According to G0W0 with the Bethe-Salpeter equation (from r2SCAN), PbMg31Zn8O40 (lead magnesium zinc oxide) in I4/m has a lowest zero-momentum exciton energy EX (G0W0/BSE) of 3.92 eV and a computed excitonic binding energy entering the optical bandgap of 0.40 eV.